Computed values

Crystal	Space group	Method	Result
(NH₄)₂B₄O₇·2H₂O	No. 43	hybrid DFT (HSE06)	theoretical E_g (direct) 6.44 eV
EuInBS4	I-4	r2SCAN+rVV10	theoretical E_g (direct) 0.65 eV
WHg2P2S2	P3m1	hybrid DFT (HSE06)	theoretical E_g (direct) 0.61 eV
NaCu₃Se₂	No. 129	hybrid DFT (HSE06)	theoretical E_g (direct) 0.47 eV; theoretical density 5.75 g/cm³; energy relative to competing phases 38 meV/atom